solid Er(bipy)(C8H4F3O3)3 (C8H4F3O3 has SMILES O=C(C=C([O-])C(F)(F)F)c1ccco1), molecular solid, space group P21/c, 4 f.u. per primitive cell, ordered approximation to the disordered crystal
functional: rev-vdW-DF2
remark: this method missed its lab check on differences between like compounds; this functional's sublimation energies depend on the pseudopotentials
static energy of sublimation ΔE_sub, phonons and molecular vibrations excluded: 243.6 kJ/mol
heat of sublimation at 298 K (approximated as static energy − 2RT): 238.6 kJ/mol
intermolecular cohesive energy (molecules fixed in their crystal conformation): 263.5 kJ/mol
negative of the monomer deformation energy in the crystal (−E_def): -20.0 kJ/mol

the reactant complex of the gas-phase protolysis In(CH3)F2 + HF → InF3 + CH4, singlet
functional: ωB97X-D3(BJ)
H-C internuclear distance for the bond formed in going from reactants to products: 3.78 angstrom
hydrogen-carbon bond order from Mayer analysis for the bond that the reaction forms: 0.00

InAlP2 (P-4m2) with Ge on 3.12% of the P sites (6.8×10²⁰ cm⁻³), ordered alloy, periodic array of neutral dopants, at the undoped r2SCAN lattice, no spin-orbit coupling
functional: r2SCAN
remark: not checked against measurements; the valence band edge is ill-defined
shift of the lowest minority-spin VBM-derived level upon doping: -0.237 eV
minority-spin spectral weight of the lowest level of the split valence band edge: 25 %
change in energy with doping of the next-to-lowest level split from the top of the valence band, for minority spin: 0.114 eV
minority-spin spectral weight of the second-lowest VBM sublevel: 45 %
third-lowest split VBM level, shift on doping, minority spin: 0.525 eV
relative spectral weight of the third-lowest level of the split VB edge, minority spin: 24 %

the reaction SiH2I2* → SiH2I* + I* on Si-terminated IrSi(011) (axes b < a < c) precovered with 2.5 CH2CHCH2 per nm², 1.57 nm² cell
functional: harmonic transition-state theory on RPBE//rev-vdW-DF2
remark: any barrier to entering the layer is left out; the saddle is mainly another motion than the bond's breaking
log10 of the probability of reaction per impinging gas molecule at 300 °C, provided the layer does not block it: -22.2

aqueous-phase complex formation equilibrium [Rh(H2O)6]³⁺ + C2H2N3⁻ ⇄ [Rh(C2H3N3)(OH)(H2O)4]²⁺ + H2O, ligand, in any protonation state: 1,2,4-triazole
functional: PBE0-D3(BJ)/SMD//B3LYP-D4 with 12 explicit outer waters
remark: the same calculation in ωB97M-V/SMD missed its lab check; the method's mean absolute error on like measurements is 3.3 log units
binding constant expressed as log10 K at 25 °C: 17.6

SiF2I* → SiF2* + I* on the Si-terminated Mo5Si3(110) surface
functional: rev-vdW-DF2
remark: this method missed its lab check
intrinsic activation energy of the surface step, from the adsorbed reactant: 0.25 eV

SiI3CH2CHCH2* → SiI2CH2CHCH2* + I* on Co/Si-terminated CoSi2(110)
functional: harmonic transition-state theory on rev-vdW-DF2
remark: this method missed its lab check on barriers
log10(k_1/s⁻¹), forward step, T = 200 °C: 7.4
log10(k_1/s⁻¹), forward step, T = 300 °C: 8.4
log10(k_1/s⁻¹), forward step, T = 400 °C: 9.1
300 °C reverse rate constant per site at unit coverages, log10(k/s⁻¹): -6.1
log10 of the reaction probability per gas-surface collision at 300 °C: 0.0

clean In0.5Ga0.5As(110) surface, intact adsorbed SiMe2(NMe2)2, 0.69 nm⁻² coverage
functional: r2SCAN on r2SCAN+rVV10 geometries
remark: the alloy is an ordered stand-in
adsorbate-induced VL shift vs. the surface before adsorption: -0.87 eV